Computed values

amorphous InGaZnO4 of low density (5.53 g/cm³), O atom (bonded to 1 In, 1 Ga and 1 Zn; to 1 In, 1 Ga and 2 Zn without the defect; 2.73 Å from the defect) at an O vacancy (charge +2; the missing O was bonded to 2 In and 1 Ga; nearest metals In at 2.4 Å, In at 2.5 Å, Ga at 2.9 Å, Ga at 3.0 Å and Zn at 3.1 Å) by LAK on r2SCAN geometries (remark: such values missed their lab check; a learned potential made the glass) → electric quadrupole coupling constant C_Q of the O-17 nucleus 4.40 MHz